1. AlGa₂InP₄ (P4̄m2, no. 115), N_P (next to 2 Al and 2 Ga), sublattice concentration 1/16: r2SCAN+rVV10 (remark: doubtful: it includes the strain energy of another functional's geometry) substitutional energy 0.36 eV
2. Zn3Al2S6 (R3), Cl substituting for S (site 3 of 4), 1 in 18: r2SCAN substitutional energy 1.77 eV
3. AlKTe₂ (I4/mcm, no. 140): GW (G₀W₀@PBE) calculated band gap 2.71 eV
4. Al₂CdSe₄ (Fd3̄m, no. 227), neutral V_Cd, 28-site supercell, all Δμ = 0 relative to the elemental phases: MACE-MPA-0 (machine-learned potential) formation enthalpy 1.86 eV